LaYPd₂ in P4/mmm, tetragonal / HISS+SOC / calculated energy band gap 0.00 eV
Sn₂Si₃Ge₃ in Pm, monoclinic, +1% uniaxial strain along [001] / HSE / calculated energy band gap 0.52 eV
Al₅P₃Sb₂ in R3m, rhombohedral, -1.5% biaxial strain in the (10-10) plane / HLE17 / calculated energy band gap 0.99 eV
Cs₂NaIrCl₆ in Fm-3m, cubic, -0.8% uniaxial strain along [110] / HSE / calculated energy band gap 3.07 eV
Ba₂AgAs in R3m, rhombohedral / HSE / calculated energy band gap 1.12 eV
CaZnGa₃ in I-4m2, tetragonal / HSE / calculated energy band gap 0.00 eV
HfW₂C₃ in P-3m1, trigonal, on the lattice of HfNb2C3 / HISS+SOC / calculated energy band gap 0.00 eV
In₅N₂PSbAs in Cm, monoclinic / GGA-PBEsol / calculated energy band gap 0.00 eV
NbNi2Ga in P4/mmm / LDA (VWN) / calculated energy band gap 0.00 eV [measured: NbNi2Ga (Heusler, Fm-3m): band gap = 0 eV (a metal, no gap)]
β-ZnMoO₄, -4.5% biaxial strain in the (100) plane, other dimensions held / DD-RSH-CAM / calculated energy band gap 4.63 eV [measured: unstrained ZnMoO4 (wolframite, P2/c): band gap = 3.22 eV]
BaTeF₆ in Fm-3m, cubic / GGA-PBEsol / calculated energy band gap 4.38 eV
Ca₆Pb₂NF in Fm-3m, cubic / HSE / calculated energy band gap 0.65 eV